compound	space group	system	theory	remark	surface formation energy [J/m^2]	measured
AgCuAl2	R3m	(11-20) surface, 8.6 Å film	EAM (force field)	-	1.21	-
cubic SrF2(111) surface	Fm-3m	16.6 Å film	PBEsol	-	0.37	surface energy = 0.356 J/m² (single crystal, (111) face, cleavage)
cubic W(110) surface	Im-3m	13.4 Å film	PBE	doubtful: it includes the strain energy of another functional's geometry	3.20	W (Im-3m): mean surface energy = 2.8 J/m² (crystal-vapor)
tetragonal Ca2Au2Pb(100) surface	P4/mbm	3.9 Å film	PBE	doubtful: it includes the strain energy of another functional's geometry	0.72	-
ZrSi2-type HfSi2(100) surface	-	7.3 Å film	PBEsol	-	2.15	-
CoPtSi4	R-3m	(11-20) surface, 3.9 Å film	SevenNet-l3i5 (machine-learned potential)	-	1.31	-
tetragonal RuFe2Ni(110) surface	P4/mmm	8.4 Å film	LDA	doubtful: it includes the strain energy of another functional's geometry	2.57	-
α-SnS(010) surface	-	8.1 Å film	PET-OMat-S (machine-learned potential)	-	0.29	-
MnCdPI	P3m1	(11-20) surface, 5.9 Å film	PBE	doubtful: the cells may differ in a second way, such as a distortion that only some of them made, so their differences needn't come from the stated change	0.12	-
B2 CoAl(110) surface	-	16.2 Å film	PBE	-	2.12	-
Ga5P2As2Sb	Imm2	(100) surface, 8.0 Å film	PBEsol	-	0.68	-
hexagonal HfMoN2(11-20) surface	P-6m2	3.6 Å film	PBE	-	1.40	-
trigonal MgZn3O4(11-20) surface	P3m1	6.5 Å film	PBEsol	-	1.14	-
rhombohedral Au4Cu(10-11) surface	R-3m	5.0 Å film	EAM (force field)	-	1.35	Cu0.2Au0.8 (alloy): mean surface energy = 1.14 J/m² (1123 K)
stishovite (SiO2)	P42/mnm	(110) surface, 5.9 Å film	PBE+D3(BJ)	-	1.35	SiO2 (phase not stated): mean surface energy = 0.3 J/m²
monoclinic HfO2	P21/c	(010) surface, 7.7 Å film	PET-OMat-S (machine-learned potential)	-	2.45	-
wurtzite MgTe(10-10) surface	-	15.8 Å film	r2SCAN	doubtful: it includes the strain energy of another functional's geometry	0.36	-
trigonal MgZnO2(11-20) surface	P3m1	9.9 Å film	PW91	-	1.27	-
tetragonal ZrTiO4(100) surface	I-4m2	3.9 Å film	PBEsol+U	doubtful: it includes the strain energy of another functional's geometry	0.72	-
trigonal Fe3Co3NiPd2(10-10) surface	P31m	3.8 Å film	EAM (force field)	-	1.95	-
monoclinic YSc4N5(100) surface	C2/m	4.6 Å film	PBEsol	-	3.34	-
ScMnNi2P2	Pmc21	(010) surface, 20.6 Å film	PET-OMat-S (machine-learned potential)	-	1.57	-
zinc-blende AlAs(110) surface	F-43m	14.1 Å film	PBE	doubtful: it includes the strain energy of another functional's geometry	0.75	-
MnP-type NiSi	Pnma	(001) surface, 11.2 Å film	PBEsol	doubtful: it includes the strain energy of another functional's geometry	2.13	-